Compound  System  Theory  Remark  Elastic stiffness C$_{44}$ [GPa]  Elastic stiffness C$_{55}$ [GPa]  Elastic stiffness C$_{66}$ [GPa]
polar orthorhombic (Pca21) ZrO2 with Eu on 12.5% of the cation sites and compensating vacancies on 3.12% of the O sites  stress-free, one quasi-random Zr28Eu4O62 cell, single domain, axis 1 the long one and 3 along the polarization as counted from fluorite  DFT-LDA  not checked against measurements; a more distorted form of the stress-free polar phase is lower  63  63  94
polar orthorhombic (Pca21) Hf0.5Zr0.5O2 with Y on 3.12% of the cation sites and P on 3.12% of the cation sites  stress-free, one quasi-random Hf15Zr15YPO64 cell, single domain, axis 1 the long one and 3 along the polarization as counted from fluorite  HSE06 hybrid DFT  not checked against measurements  87  71  111
polar orthorhombic (Pca21) Hf0.5Zr0.5O2 with Ti on 12.5% of the cation sites  (111) film at -2% biaxial strain, one quasi-random Hf14Zr14Ti4O64 cell, single domain, axis 1 the long one and 3 along the polarization as counted from fluorite  r2SCAN meta-GGA  not checked against measurements  88  88  130
anion-doped polar o-Hf$_{0.5}$Zr$_{0.5}$O$_2$ with 3.12% of the anion sites occupied by C and 3.12% of the O sites vacant as charge compensation  0 GPa, Hf$_{16}$Zr$_{16}$C$_2$O$_{60}$ quasirandom supercell, single configuration, single domain, 1-axis on the long axis, 3-axis on the polarization vector as defined from cubic fluorite  r²SCAN+rVV10  not checked against measurements  77  78  110
anion-doped polar o-Hf$_{0.5}$Zr$_{0.5}$O$_2$ with 3.12% of the anion sites occupied by N and 1.56% of the O sites vacant as charge compensation  single-domain (111) epitaxial film at +2% in-plane biaxial strain, single Hf$_{16}$Zr$_{16}$O$_{61}$N$_2$ SQS, 1 ∥ long axis, 3 ∥ polarization defined relative to the fluorite phase  r²SCAN+rVV10  not checked against measurements  81  69  106
Pca2₁ ZrO$_2$ with Mg on 6.25% and Ta on 12.5% of the cation sites  0 GPa, Zr$_{26}$Ta$_4$Mg$_2$O$_{64}$ quasirandom supercell, single configuration, single domain, 1-axis on the long axis, 3-axis on the polarization vector as defined from cubic fluorite  GGA-PBEsol  not checked against measurements  76  76  112
Pca2₁ ZrO$_2$ with Ba on 3.12% and W on 3.12% of the cation sites  0 GPa, Zr$_{30}$BaWO$_{64}$ quasirandom supercell, single configuration, single domain, 1-axis on the long axis, 3-axis on the polarization vector as defined from cubic fluorite  DFT-LDA  not checked against measurements  82  85  118
Pca2₁ ZrO$_2$ with La on 12.5% and Mo on 6.25% of the cation sites  0 GPa, Zr$_{26}$La$_4$Mo$_2$O$_{64}$ quasirandom supercell, single configuration, single domain, 1-axis on the long axis, 3-axis on the polarization vector as defined from cubic fluorite  DFT-LDA  not checked against measurements  62  58  93
polar orthorhombic (Pca21) ZrO$_2$ with Ho on 18.8% of the cation sites and compensating vacancies on 4.69% of the O sites  0 GPa, Zr$_{26}$Ho$_6$O$_{61}$ quasirandom supercell, single configuration, single domain, 1-axis on the long axis, 3-axis on the polarization vector as defined from cubic fluorite  r2SCAN meta-GGA  not checked against measurements; the polar phase is strongly distorted; a more distorted form of the stress-free polar phase is lower  63  53  73
Pca2₁ HfO$_2$ with Ba on 6.25% and Nb on 12.5% of the cation sites  0 GPa, Hf$_{26}$Nb$_4$Ba$_2$O$_{64}$ quasirandom supercell, single configuration, single domain, 1-axis on the long axis, 3-axis on the polarization vector as defined from cubic fluorite  HSE06 hybrid DFT  not checked against measurements  88  62  101
orthorhombic HfO$_2$ (Pca21, No. 29) with 6.25% of its cations replaced by La, one (001) cation plane being filled before the adjacent one is started, and 1.56% of its O sites left vacant to balance the charge  zero stress, Hf$_{30}$La$_2$O$_{63}$ supercell, single domain, axis 1 ∥ long axis, axis 3 ∥ P (fluorite reference)  HSE06 hybrid DFT  not checked against measurements  91  82  119
polar orthorhombic (Pca21) ZrO2 with Mg on 3.12% of the cation sites, compensating vacancies on 1.56% of the O sites and uncompensated vacancies on 1.56% of the O sites  stress-free, one quasi-random Zr31MgO62 cell, single domain, axis 1 the long one and 3 along the polarization as counted from fluorite  r²SCAN+rVV10  not checked against measurements  79  79  112
ZrO$_2$:(Al,H) in the polar Pca2₁ phase, 6.25% cation-site Al and 3.12% anion-site H  0 GPa, Zr$_{30}$Al$_2$O$_{62}$H$_2$ quasirandom supercell, single configuration, single domain, 1-axis on the long axis, 3-axis on the polarization vector as defined from cubic fluorite  GGA-PBEsol  not checked against measurements  80  70  108
polar orthorhombic (Pca21) Hf$_{0.75}$Zr$_{0.25}$O$_2$ with Al on 6.25% of the cation sites and compensating vacancies on 1.56% of the O sites  0 GPa, Hf$_{23}$Zr$_7$Al$_2$O$_{63}$ quasirandom supercell, single configuration, single domain, 1-axis on the long axis, 3-axis on the polarization vector as defined from cubic fluorite  DFT-LDA  not checked against measurements  73  68  109
polar orthorhombic (Pca21) Hf$_{0.75}$Zr$_{0.25}$O$_2$ with Mg on 3.12% of the cation sites and compensating vacancies on 1.56% of the O sites  0 GPa, Hf$_{23}$Zr$_8$MgO$_{63}$ quasirandom supercell, single configuration, single domain, 1-axis on the long axis, 3-axis on the polarization vector as defined from cubic fluorite  r²SCAN+rVV10  not checked against measurements  89  88  126
polar orthorhombic (Pca21) HfO$_2$ with Pr on 18.8% of the cation sites and compensating vacancies on 4.69% of the O sites  0 GPa, Hf$_{26}$Pr$_6$O$_{61}$ quasirandom supercell, single configuration, single domain, 1-axis on the long axis, 3-axis on the polarization vector as defined from cubic fluorite  GGA-PBEsol  not checked against measurements; the polar phase is strongly distorted  73  67  86
Pca2₁ HfO$_2$ with Mg on 6.25% and W on 6.25% of the cation sites  0 GPa, Hf$_{28}$Mg$_2$W$_2$O$_{64}$ quasirandom supercell, single configuration, single domain, 1-axis on the long axis, 3-axis on the polarization vector as defined from cubic fluorite  r2SCAN meta-GGA  not checked against measurements  89  80  120
polar orthorhombic (Pca21) HfO2 with Sr on 3.12% of the cation sites and Mo on 3.12% of the cation sites  stress-free, one quasi-random Hf30SrMoO64 cell, single domain, axis 1 the long one and 3 along the polarization as counted from fluorite  r2SCAN meta-GGA  not checked against measurements  90  81  124
Hf$_{0.5}$Zr$_{0.5}$O$_2$ in the polar orthorhombic Pca2_1 structure with S substituted on 1.56% of the anion sites  0 GPa, Hf$_{16}$Zr$_{16}$O$_{63}$S quasirandom supercell, single configuration, single domain, 1-axis on the long axis, 3-axis on the polarization vector as defined from cubic fluorite  HSE06 hybrid DFT  not checked against measurements  91  86  125
Hf$_{0.5}$Zr$_{0.5}$O$_2$:(Al,F) in the polar Pca2₁ phase, 6.25% cation-site Al and 3.12% anion-site F  0 GPa, Hf$_{15}$Zr$_{15}$Al$_2$O$_{62}$F$_2$ quasirandom supercell, single configuration, single domain, 1-axis on the long axis, 3-axis on the polarization vector as defined from cubic fluorite  r²SCAN+rVV10  not checked against measurements  86  80  116